First-principles data

1. MnFeAl4 [P4/mmm], double counting: fixed, kelvin: 600: r2SCAN+DMFT at 600 K with a fixed double counting minimum of the magnetic-ion character at the VBM and at the CBM (DMFT, 0 if gapless or if the gap is set by a wide band) 0.00 %
2. Sr2Rh2Si(110) slab [#15]: r²SCAN work function 2.4 eV
3. CuAl2-type dimanganese boride(110) slab: r²SCAN (remark: on the second side of (110), nearest to Mn, at a higher saddle than the lowest, with the bond at 1.27 Å) r2SCAN transition-state energy for H2O dissociation -0.249 eV
4. SrBi2(131) slab [#63]: r2SCAN+rVV10 specific surface energy 0.6 J/m^2
5. YTaC2 [#166]: r²SCAN bulk modulus B 221 GPa
6. Sc5S7 [#12]: r2SCAN+rVV10 average volume per atom 19 Å3/atom
7. Ca2InTaO6 [P21/c]: HSE formation energy from the elements -2.8 eV per atom
8. Ga4Bi3As [#121]: HSE calculated band gap 0.0 eV
9. hexagonal FeInO3, face: (1 0 10): a learned potential, on slabs that it relaxed and DFT didn't ⟨γ⟩_Wulff (MLIP-relaxed slabs, not DFT-relaxed) 1.45 J/m^2, area fraction of the dominant facet family in the Wulff shape (MLIP-relaxed slabs, no DFT relaxation) 52 %, equilibrium morphology flatness from MLFF-optimised slabs without DFT re-optimisation 1, elongation of the Wulff construction from slabs optimized with a machine learning interatomic potential but not with DFT 1.08, Wulff shape sphericity (MLIP-relaxed slabs, no DFT relaxation) 0.92, percentage of {1 0 10} surface area in the Wulff construction (slabs optimized with an ML potential, not DFT) 38 %
10. Ca2SiSe4 [Pnma]: HSE calculated minimum direct band gap 3.46 eV, calculated electronic band gap Eg with SOC included 3.43 eV
11. Hf3SnO8 [#2]: r²SCAN magnetic moment per atom 0.0 μB/atom
12. Al12Si [#204]: r²SCAN average volume per atom 17 Å3/atom
13. TiZn8Si7Sb16(213) slab [#82]: r²SCAN specific surface energy 0.7 J/m^2
14. YIn3S6 [#146]: r²SCAN magnetic moment per atom 0.0 μB/atom
15. In3WO7 [#63]: r²SCAN crystallographic density Dx 7.60 g/cc, E_compound − E_competing phases 89 meV per atom, atomisation energy per atom 5.06 eV per atom, total DOS at the Fermi energy 0.21 per eV per atom
16. CuAuAl2O4 [#187]: r²SCAN (remark: no self-trapped carrier was found) stabilisation energy of the self-trapped hole relative to the delocalised hole 0.00 eV
17. Ti3O4 [I4/mmm], (001) surface, sites: 1: RPA, on RPBE's structures hydrogen adsorption energy in the random phase approximation 0.07 eV
18. LaNi2Cu2Al [#65]: r²SCAN formation energy from the elements -0.3 eV per atom
19. Sn3WO6 [#15]: r2SCAN+rVV10 bulk modulus B 30 GPa
20. monoclinic LaCu6: r²SCAN calculated band gap 0.0 eV [measured: LaCu6 (phase not stated): band gap = 0 eV (a metal, no gap)]
21. Y3Co2Ga9 [#71]: r²SCAN bulk modulus B 96 GPa
22. LiBa16Cu31O32 [#12]: HSE magnetic moment per atom 0.0 μB/atom
23. BaMn2Ge2(001) slab [#139]: r²SCAN work function 1.6 eV
24. CuZn3Ni36O40 [#2]: HSE (remark: the magnetic order is undecided) site magnetic moment (max.) 1.69 Bohr magnetons, μ0M 0.11 T